First-principles data

Q: What does rVV10 give for LaIBr [P21/m, No. 11]?
A: The formation energy is -1.87 eV per atom.

Q: What does PBEsol give for Mg2CdSnO4 [Imm2]?
A: The formation energy is -1.69 eV per atom.

Task: estimate the MS2 result for SnSiC2 [Pmm2, No. 25].
Answer: formation energy 0.77 eV per atom

Q: What does WC give for Cu5Ge [C2/m, No. 12] (remark: doubtful: it includes the strain energy of another functional's geometry)?
A: The formation energy is -0.01 eV per atom.

Task: estimate the BEEF-vdW result for IrRu [Pmma, No. 51].
Answer: formation energy -0.05 eV per atom

Q: What does BEEF-vdW give for Al3Co4Nb2 [P-3m1, No. 164] (remark: doubtful: it includes the strain energy of another functional's geometry)?
A: The formation energy is -0.33 eV per atom.

Task: estimate the rSCAN result for TlSrO6I [P312, No. 149].
Answer: formation energy -1.30 eV per atom

Task: estimate the SevenNet-l3i5 (machine-learned potential) result for Al4AuGdGe2 [R-3m, No. 166].
Answer: formation energy -0.46 eV per atom

Q: What does HSE06 give for CrAu3 [Pm-3m] (remark: doubtful: it includes the strain energy of another functional's geometry)?
A: The formation energy is -0.11 eV per atom.

Task: estimate the PBEsol result for Al2Au2Mg2Sr [R-3m, No. 166].
Answer: formation energy -0.46 eV per atom

Q: What does RPA@PBEsol give for Mn6FeAlO2 [Fm-3m] (remark: doubtful: it includes the strain energy of another functional's geometry)?
A: The formation energy is -0.44 eV per atom.

Q: What does MS1 give for NbTa4CrB6 [P2/m, No. 10] (remark: doubtful: it includes the strain energy of another functional's geometry)?
A: The formation energy is -0.39 eV per atom.

Task: estimate the HSE06 result for Al4GaN2As3 [I-4m2, No. 119].
Answer: formation energy -0.57 eV per atom

Task: estimate the HSE06+D3(BJ) result for As2Se5 [C2/m] (remark: doubtful: it includes the strain energy of another functional's geometry).
Answer: formation energy 0.01 eV per atom

Q: What does HSE06 give for Ga5PAs2Sb2 [I-4m2] (remark: doubtful: it includes the strain energy of another functional's geometry)?
A: The formation energy is -0.34 eV per atom.

Task: estimate the HSE06+D3(BJ) result for Pt2S3Te [C2/m, No. 12] (remark: doubtful: it includes the strain energy of another functional's geometry).
Answer: formation energy -0.44 eV per atom